At the PBE0-D3(BJ) on r2SCAN+rVV10 geometries level, the reaction Si-Si + NH3 → Si-NH2 + H-Si of one molecule with one Si-Si bond in amorphous SiOₓ with x = 1.75 (modelled as Si40O70) (at one 2.31 Å bond picked as typical, with the attacked Si bonded to 3 O and 1 Si, and the leaving Si to 3 O and 1 Si at angles of 104°, 112° and 113° to the bond) (remark: not checked against measurements; the glass is a bond-switching model; other bonds change too) shows an energy of the molecule beside the bond before it reacts (relative to the free gas and the empty glass) of 0.43 eV.